DFT results

crystal & space group & case & functional & volume [A^3/atom] \\
\hline
PtIr2Ti3 & P4/mmm & under biaxial strain of +2.4% in the (001) plane & revTPSS & 15.1 \\
Pd2PtSc & P4/mmm & - & HSE06 & 15.7 \\
Ca3GeN3 & R-3 & - & optB88-vdW & 16.4 \\
CuGa3As2Se2 & P-4m2 & at 1.5 GPa & HSE06 & 22.1 \\
Al3Pt2W2Ti & P4mm & - & r2SCAN & 15.1 \\
BaSrAu2P2 & P-3m1 & - & r2SCAN+D4+SOC & 24.0 \\
Sn5Al6 & R-3c & - & PBEsol & 24.7 \\
CdZr3 & Pm-3m & - & PBEsol+SOC & 21.2 \\